{"formula": "L10 AuCu", "sg": "P4/mmm", "xc": "GGA-PBEsol", "remark": "without LO-TO splitting", "top optical phonon [cm-1]": 204}
{"formula": "intermetallic MgLaPtAu", "sg": "#160", "xc": "HSE12s", "calculated band gap [eV]": 0.00}
{"formula": "Ba3ZnN2O", "sg": "#123", "xc": "GGA-PBEsol", "calculated band gap [eV]": 0.34}
{"formula": "BaSrAg2Se3 (barium strontium silver selenide)", "sg": "#8", "xc": "SevenNet-0 (machine-learned potential)", "volume [Å³/atom]": 27.9}